crystal; symmetry; case; functional; remark; result; experimental value
Cu5IrZr6; Cmmm, #65; (010) surface plane, 6.8 Å film; HSE06; doubtful: it includes the strain energy of another functional's geometry; E_surf 1.80 J/m^2; -
Ga4NiCa; Pmma, #51; (001) surface plane, 13.6 Å film; HSE06; -; N(E) within ~0.2 eV of EF 0.238 states/eV per atom; -
ZrSc3; P4/mmm, #123; -; PET-OMat-S (machine-learned potential); without LO-TO splitting; top zone-centre optical mode 179 cm⁻¹; -
NiAgSe3; C2/m; (010) surface, 5.8 Å film; PBEsol; -; E_surf 0.64 J/m^2; -
L12-ordered CuAu3; -; (311) surface plane, 4.8 Å film; WC; doubtful: it includes the strain energy of another functional's geometry; E_surf 1.59 J/m^2; -
AuAgGe4P4; P2/c; -; r2SCAN; -; V/N 19.5 Å³/atom; -
AlAu; Pnma, #62; Tl_Al, 25% Tl; r2SCAN; -; "a 6.501 Å; unit cell dimension b 3.626 Å; c lattice constant 6.357 Å; ⟨dNN⟩ (dopant site, 8-fold coordination) 2.962 Å; relative change in volume per atom 8.487 %"; -
Ti2Co2Pd; P4/mbm; -; HSE12s; -; calculated band-gap energy 0.00 eV; -
TiFe2Al5; I4/mmm; (100) surface, 9.8 Å film; HSE06; -; net magnetic moment μ 0.67 μB per atom; -
ScY3La3Se8; R-3m, #166; neutral Sc_Se (5-fold site), 30-atom cell; PBEsol; -; N(E) within ~0.4 eV of EF 0.542 states/eV per atom; -
SnBi2FeO6; P21/c, #14; -; r2SCAN+rVV10; doubtful: it includes the strain energy of another functional's geometry; enthalpy of formation -1.50 eV/atom; -
Sn2Au3Pd4; C2/m, #12; -; PBEsol; -; lowest optical phonon frequency at Γ (imaginary shown as negative) 42.27 cm⁻¹; -
Nb2Ta; I4/mmm, #139; (001) surface plane, 19.7 Å film; r2SCAN+SOC; -; E_surf 2.43 J/m^2; -
AlRu2Sc8; Cm, #8; W_Sc (5-fold site), 1 in 24; HSE06; -; N(E) within ~0.4 eV of EF 0.531 states/eV per atom; -
titanium trisulfide; Cmcm, #63; -; PBEsol+DMFT; -; calculated band-gap energy 0.27 eV; TiS3 (P21/m): band gap = 1.3 eV
MoTaS3Te; Pm, #6; neutral V_S (site 6 of 6), 24-atom cell; HSE06+D3(BJ); -; N(E) within ~0.4 eV of EF 0.236 states/eV per atom; -
CuCs3F6; P-1, #2; neutral V_Cs (8-fold site), 30-atom cell; r2SCAN+D4; -; "total spin moment per cell 5 Bohr magnetons; highest spin magnetic moment among all atomic sites 1.113 Bohr magnetons"; -
Ni3Pd3Co2; Cm, #8; Pt_Pd (next to 2 Co, 5 Ni and 5 Pd), 1 in 9; r2SCAN; -; "N(E) within ~0.4 eV of EF 0.986 states/eV per atom; near-EF spin polarization -70.85 %; total spin moment per cell 21.86 Bohr magnetons; highest spin magnetic moment among all atomic sites 2.161 Bohr magnetons"; -
In4Ga2P5As; Pm; neutral P vacancy (site 5 of 5), 24-atom cell; r2SCAN; -; "mean outward relaxation of the nearest neighbours around the defect -0.249 Å; greatest distance moved by any host atom 0.678 Å"; -
Ga2CaSr2Ge2; Immm, #71; (010) surface plane, 11.6 Å film; HSE06; -; N(E) within ~0.2 eV of EF 0.261 states/eV per atom; -
PdCrAs; Pnma, #62; (010) surface plane, 7.5 Å film; LDA; -; "N(E) within ~0.2 eV of EF 0.555 states/eV per atom; near-EF spin polarization 45.34 %; highest spin magnetic moment among all atomic sites 3.217 Bohr magnetons"; -
AlIn2AsSb2; Pm, #6; neutral Al_As (next to 2 Al and 2 In), 24-atom cell, from the pure elements; r2SCAN+SOC; doubtful: it includes the strain energy of another functional's geometry; formation energy E_f 2.32 eV; -
Ni2Pd2Pt5FeCoMn; Pm, #6; -; MACE-MPA-0 (machine-learned potential); -; "modulus of rigidity (Hill average) 74.90 GPa; Hill-averaged Young's modulus 199.6 GPa; highest phonon frequency at q = 0 for the cell used in the calculation 263.5 cm⁻¹; ΔH_mix relative to MnCoFe6Pd2Ni2 (Pm) and MnCoPt6Pd2Ni2 (Pm) 8.789 meV atom⁻¹; ν_VRH 0.332; longitudinal sound speed in the polycrystalline material 4.550 km/s"; -
VAl2O5; Cmcm, #63; -; MACE-MPA-0 (machine-learned potential); -; bulk modulus B0 186 GPa; -